surface reaction Si(CH3)2(OH)_ads → Si(CH3)(OH)_ads + CH3_ads over W(110)
functional: harmonic transition-state theory on optB88-vdW//rev-vdW-DF2
remark: the same calculation in rev-vdW-DF2 missed its lab check on barriers
log10 of the forward rate coefficient in s⁻¹ at 200 °C: 6.8
log10 of the forward rate coefficient in s⁻¹ at 300 °C: 7.8
log10 of the forward rate coefficient in s⁻¹ at 400 °C: 8.6
log10 of the site-normalized backward rate constant in s⁻¹ at unit coverages, 300 °C: 4.8

AlH(N(CH3)3)* → AlH* + N(CH3)3* on the Co(0001) surface
functional: harmonic transition-state theory on rev-vdW-DF2
remark: this method missed its lab check on barriers
log10 of the forward rate coefficient in s⁻¹ at 200 °C: 4.9
log10 of the forward rate coefficient in s⁻¹ at 300 °C: 6.4
log10 of the forward rate coefficient in s⁻¹ at 400 °C: 7.5
log10 of the site-normalized backward rate constant in s⁻¹ at unit coverages, 300 °C: 8.7

reaction Ru(EtCp)(dmpd)* + O* → Ru(EtCp)* + CH3C(CH2)CHC(CH3)CH2O* on Ru(0001), dmpd: 2,4-dimethylpentadienyl
functional: harmonic transition-state theory on optB88-vdW//rev-vdW-DF2
remark: the same calculation in rev-vdW-DF2 missed its lab check on barriers; an adsorbed state has a lower form, perhaps behind a barrier; the path may rise further; a lower path, on which other bonds change too, may exist; only an estimate, as no saddle converged
log10 of the forward reaction rate per site in s⁻¹ at unit coverages and 200 °C: -1.2
log10 of the forward reaction rate per site in s⁻¹ at unit coverages and 300 °C: 1.1
log10 of the forward reaction rate per site in s⁻¹ at unit coverages and 400 °C: 2.7

the reaction cyclo[CH(SiCl3)CHCHCHCH]* → (Cp)* + SiCl3* on Si-terminated Mo3Si(110)
functional: harmonic transition-state theory on rev-vdW-DF2
remark: this method missed its lab check on barriers
log10 of the forward rate coefficient in s⁻¹ at 200 °C: 8.3
log10 of the forward rate coefficient in s⁻¹ at 300 °C: 9.1
log10 of the forward rate coefficient in s⁻¹ at 400 °C: 9.7
log10 of the site-normalized backward rate constant in s⁻¹ at unit coverages, 300 °C: -1.8
log10 of the reaction probability per incident gas molecule at 300 °C: -2.4

the reaction SiI2N(CH3)2* → N(CH3)2* + SiI2* on Si-terminated tetragonal WSi2(112)
functional: harmonic transition-state theory on rev-vdW-DF2
remark: this method missed its lab check on barriers
log10 of the forward rate coefficient in s⁻¹ at 200 °C: 11.6
log10 of the forward rate coefficient in s⁻¹ at 300 °C: 11.9
log10 of the forward rate coefficient in s⁻¹ at 400 °C: 12.1

reaction CN* → C* + N* on Si-terminated C49-TiSi2(021) (axes a < c < b)
functional: harmonic transition-state theory on rev-vdW-DF2
remark: this method missed its lab check on barriers
log10 of the forward rate coefficient in s⁻¹ at 200 °C: 6.3
log10 of the forward rate coefficient in s⁻¹ at 300 °C: 7.5
log10 of the forward rate coefficient in s⁻¹ at 400 °C: 8.4
log10 of the site-normalized backward rate constant in s⁻¹ at unit coverages, 300 °C: -4.3

splitting of adsorbed Al(N(CH3)2)F2 into surface-bound Al(N(CH3)2)F and one fluorine adatom on the Al/Rh-terminated (110) face of RhAl
functional: harmonic transition-state theory on RPBE//rev-vdW-DF2
log10 of the forward rate coefficient in s⁻¹ at 200 °C: 5.9
log10 of the forward rate coefficient in s⁻¹ at 300 °C: 7.2
log10 of the forward rate coefficient in s⁻¹ at 400 °C: 8.1
log10 of the site-normalized backward rate constant in s⁻¹ at unit coverages, 300 °C: 10.2
log10 of the reaction probability per incident gas molecule at 300 °C: -0.8

N2H4* → 2 NH2* step on Mo(110) bearing an adlayer of 7.1 NH/nm², in-plane cell area 1.12 nm²
functional: harmonic transition-state theory on optB88-vdW//rev-vdW-DF2
remark: the same calculation in rev-vdW-DF2 missed its lab check on clean surfaces' barriers; the layer has a lower arrangement that the search missed; the search may have missed a lower arrangement of the layer
log10 of the forward rate coefficient in s⁻¹ at 200 °C: 11.7
log10 of the forward rate coefficient in s⁻¹ at 300 °C: 12.0
log10 of the forward rate coefficient in s⁻¹ at 400 °C: 12.3
log10 of the site-normalized backward rate constant in s⁻¹ at unit coverages, 300 °C: -14.1

splitting of chemisorbed SiF2I2 into adsorbed SiFI2 and a fluorine adatom on Si-terminated NbSi2(10-12)
functional: harmonic transition-state theory on r2SCAN+rVV10//rev-vdW-DF2
remark: the same calculation in rev-vdW-DF2 missed its lab check on barriers; a lower path, on which other bonds change too, may exist; DFT didn't follow the whole path
log10 of the forward rate coefficient in s⁻¹ at 200 °C: 4.8
log10 of the forward rate coefficient in s⁻¹ at 300 °C: 6.1
log10 of the forward rate coefficient in s⁻¹ at 400 °C: 7.0
log10 of the site-normalized backward rate constant in s⁻¹ at unit coverages, 300 °C: -0.9
log10 of the reaction probability per incident gas molecule at 300 °C: -6.6

H2 dissociation (H2* → 2 H*) on Rh(111) with 3.0 preadsorbed CH2CHCH2 per nm², in-plane cell area 1.01 nm²
functional: harmonic transition-state theory on rev-vdW-DF2
remark: this method missed its lab check on clean surfaces' barriers; an adsorbed state may be short-lived; it may split as it lands
log10 of the forward rate coefficient in s⁻¹ at 200 °C: 13.0
log10 of the forward rate coefficient in s⁻¹ at 300 °C: 13.0
log10 of the forward rate coefficient in s⁻¹ at 400 °C: 12.9

CH3CCHCCH3(a) → CH3CCHCCH2(a) + H(a) on the Al-terminated (001) face of θ-CuAl2
functional: harmonic transition-state theory on optB88-vdW//rev-vdW-DF2
remark: the same calculation in rev-vdW-DF2 missed its lab check on barriers
log10 of the forward rate coefficient in s⁻¹ at 200 °C: 1.8
log10 of the forward rate coefficient in s⁻¹ at 300 °C: 3.7
log10 of the forward rate coefficient in s⁻¹ at 400 °C: 5.0
log10 of the site-normalized backward rate constant in s⁻¹ at unit coverages, 300 °C: 3.2

the reaction Al(N(CH3)2)I* → Al(N(CH3)2)* + I* on Al-terminated Al3Ti(110)
functional: harmonic transition-state theory on rev-vdW-DF2
remark: this method missed its lab check on barriers
log10 of the forward rate coefficient in s⁻¹ at 200 °C: 1.8
log10 of the forward rate coefficient in s⁻¹ at 300 °C: 3.7
log10 of the forward rate coefficient in s⁻¹ at 400 °C: 5.0
log10 of the site-normalized backward rate constant in s⁻¹ at unit coverages, 300 °C: 10.2

reaction Ir(acac)3* → Ir(CH3C(O)CHC(CH2)O)(acac)2* + H* on Al/Ir-terminated IrAl(110), acac: acetylacetonate
functional: harmonic transition-state theory on rev-vdW-DF2
remark: this method missed its lab check on barriers
log10 of the forward rate coefficient in s⁻¹ at 200 °C: 8.7
log10 of the forward rate coefficient in s⁻¹ at 300 °C: 9.5
log10 of the forward rate coefficient in s⁻¹ at 400 °C: 10.1
log10 of the site-normalized backward rate constant in s⁻¹ at unit coverages, 300 °C: -4.8
log10 of the reaction probability per incident gas molecule at 300 °C: -1.2

the reaction RuCl4* + SiCl3* → RuCl3* + SiCl4* on Ru/Si-terminated CsCl-type RuSi(110)
functional: harmonic transition-state theory on r2SCAN+rVV10//rev-vdW-DF2
remark: the same calculation in rev-vdW-DF2 missed its lab check on barriers; the barrier may be too low, as DFT didn't follow the whole path; only an estimate, as no saddle converged
log10 of the forward reaction rate per site in s⁻¹ at unit coverages and 200 °C: -1.1
log10 of the forward reaction rate per site in s⁻¹ at unit coverages and 300 °C: 1.3
log10 of the forward reaction rate per site in s⁻¹ at unit coverages and 400 °C: 3.1
log10 of the site-normalized backward rate constant in s⁻¹ at unit coverages, 300 °C: 10.3

the reaction CH2CO* → CH2* + CO* on Ir(111)
functional: harmonic transition-state theory on r2SCAN+rVV10//rev-vdW-DF2
remark: the same calculation in rev-vdW-DF2 missed its lab check on barriers
log10 of the forward rate coefficient in s⁻¹ at 200 °C: 7.9
log10 of the forward rate coefficient in s⁻¹ at 300 °C: 9.0
log10 of the forward rate coefficient in s⁻¹ at 400 °C: 9.8
log10 of the site-normalized backward rate constant in s⁻¹ at unit coverages, 300 °C: 0.0
log10 of the reaction probability per incident gas molecule at 300 °C: 0.0

surface reaction Ti(C2H5)Br3(ads) + H(ads) → TiBr3(ads) + C2H6(ads) on γ-TiAl(110), Al-terminated
functional: harmonic transition-state theory on rev-vdW-DF2
remark: this method missed its lab check on barriers; a much lower path may exist
log10 of the forward reaction rate per site in s⁻¹ at unit coverages and 200 °C: -0.7
log10 of the forward reaction rate per site in s⁻¹ at unit coverages and 300 °C: 1.9
log10 of the forward reaction rate per site in s⁻¹ at unit coverages and 400 °C: 3.6
log10 of the site-normalized backward rate constant in s⁻¹ at unit coverages, 300 °C: 0.8

reaction MoI4* + SiCl3* → MoI3* + SiCl3I* on Si-terminated hexagonal MoSi2(10-11)
functional: harmonic transition-state theory on rev-vdW-DF2
remark: this method missed its lab check on barriers; the surface itself rearranges; close to its periodic image, so may depend on the cell's size; only an estimate, as no saddle converged; further bonds break past the saddle
log10 of the forward reaction rate per site in s⁻¹ at unit coverages and 200 °C: 6.4
log10 of the forward reaction rate per site in s⁻¹ at unit coverages and 300 °C: 7.5
log10 of the forward reaction rate per site in s⁻¹ at unit coverages and 400 °C: 8.3
log10 of the site-normalized backward rate constant in s⁻¹ at unit coverages, 300 °C: 11.8

the reaction SiH3I* → SiH2I* + H* on Si-terminated IrSi(011) (axes b < a < c)
functional: harmonic transition-state theory on RPBE//rev-vdW-DF2
remark: the saddle has no imaginary mode on a rigid slab; it probably has a faster way to split; the saddle is mainly another motion than the bond's breaking; the reactant is unbound in this method, so this means little
log10 of the forward rate coefficient in s⁻¹ at 200 °C: 12.1
log10 of the forward rate coefficient in s⁻¹ at 300 °C: 12.2
log10 of the forward rate coefficient in s⁻¹ at 400 °C: 12.2

reaction Ni(CH2CHCH2)(Cp)* → Ni(CH2CHCH2)* + (Cp)* on Ni-terminated δ-Ni2Si(100) (axes b < a < c)
functional: harmonic transition-state theory on RPBE//rev-vdW-DF2
remark: the saddle has no imaginary mode on a rigid slab
log10 of the forward rate coefficient in s⁻¹ at 200 °C: 11.7
log10 of the forward rate coefficient in s⁻¹ at 300 °C: 12.1
log10 of the forward rate coefficient in s⁻¹ at 400 °C: 12.3
log10 of the site-normalized backward rate constant in s⁻¹ at unit coverages, 300 °C: 9.0
log10 of the reaction probability per incident gas molecule at 300 °C: 0.0

CH3CHI* → CH3CH* + I* on Cu(111)
functional: harmonic transition-state theory on RPBE//rev-vdW-DF2
log10 of the forward rate coefficient in s⁻¹ at 200 °C: 11.5
log10 of the forward rate coefficient in s⁻¹ at 300 °C: 11.8
log10 of the forward rate coefficient in s⁻¹ at 400 °C: 12.0
log10 of the site-normalized backward rate constant in s⁻¹ at unit coverages, 300 °C: 5.2

hydrogen loss from adsorbed PH3 (PH3* → PH2* + H*) on the Ni/Si-terminated NiSi(010) slab with bulk axes b < a < c
functional: harmonic transition-state theory on optB88-vdW//rev-vdW-DF2
remark: the same calculation in rev-vdW-DF2 missed its lab check on barriers
log10 of the forward rate coefficient in s⁻¹ at 200 °C: 7.5
log10 of the forward rate coefficient in s⁻¹ at 300 °C: 8.3
log10 of the forward rate coefficient in s⁻¹ at 400 °C: 8.9
log10 of the site-normalized backward rate constant in s⁻¹ at unit coverages, 300 °C: 3.1
log10 of the reaction probability per incident gas molecule at 300 °C: -0.1

H2* + Cl* → HCl* + H* on RuAl (100), Al-terminated surface
functional: harmonic transition-state theory on RPBE//rev-vdW-DF2
remark: probably too high; only an estimate, as no saddle converged
log10 of the forward reaction rate per site in s⁻¹ at unit coverages and 200 °C: -4.9
log10 of the forward reaction rate per site in s⁻¹ at unit coverages and 300 °C: -2.1
log10 of the forward reaction rate per site in s⁻¹ at unit coverages and 400 °C: -0.2

the reaction CH3CH(CH3)NCHCNC(CH2)CH3* + O* → CH3CH(CH3)NCHCNC(CH2)CH2* + OH* on Ni(111)
functional: harmonic transition-state theory on optB88-vdW//rev-vdW-DF2
remark: the same calculation in rev-vdW-DF2 missed its lab check on barriers; the barrier may be too low, as DFT didn't follow the whole path
log10 of the forward reaction rate per site in s⁻¹ at unit coverages and 200 °C: 0.8
log10 of the forward reaction rate per site in s⁻¹ at unit coverages and 300 °C: 2.8
log10 of the forward reaction rate per site in s⁻¹ at unit coverages and 400 °C: 4.3
log10 of the site-normalized backward rate constant in s⁻¹ at unit coverages, 300 °C: 3.5

reaction Mo(N(CH3)2)(NH3)* → Mo(N(CH3)2)(NH2)* + H* on Mo/N-terminated β-Mo2N(001)
functional: harmonic transition-state theory on RPBE//rev-vdW-DF2
log10 of the forward rate coefficient in s⁻¹ at 200 °C: 5.2
log10 of the forward rate coefficient in s⁻¹ at 300 °C: 6.4
log10 of the forward rate coefficient in s⁻¹ at 400 °C: 7.3
log10 of the site-normalized backward rate constant in s⁻¹ at unit coverages, 300 °C: -1.7